Calculated properties

1. interstitial H at the coincidence interface of B20 CoSi(001) with Ru(0001), most stable solute site, one solute atom every 0.96 nm², 5:15 match of surface cells, rotated 11.6°, Ru strained 2.5% and -1.4% in-plane: r2SCAN meta-GGA (remark: an idealized interface, with no sites tried inside the Ru; the host has moments that may be an artifact; the interface was relaxed in a higher electronic state) shortest H-Ru distance from the solute 1.87 Å, Bader charge of the H solute -0.23 e, Voronoi volume of the H solute 7.7 Å³
2. H_i at the Σ3 (111)[1$\bar{1}$0] STGB in CsCl-type RuAl, lowest-energy site, one solute atom per 0.62 nm²: r2SCAN meta-GGA shortest H-Ru distance from the solute 1.68 Å, shortest H-Al distance from the solute 1.90 Å, Bader charge of the H solute -0.52 e, Voronoi volume of the H solute 7.8 Å³
3. interfacial H in the Ru(0001)/Ti-TiN(111) coincidence interface (Ti-terminated TiN), optimal segregation site, A = 1.01 nm² per solute, coincidence lattice of 16:13 surface meshes, azimuthal rotation 13.9°, TiN strained by 0.3% and 0.3%: r2SCAN meta-GGA (remark: an idealized interface, with no sites tried inside the TiN) shortest H-Ru distance from the solute 1.97 Å, shortest H-Ti distance from the solute 2.14 Å, Bader charge of the H solute -0.46 e, Voronoi volume of the H solute 9.3 Å³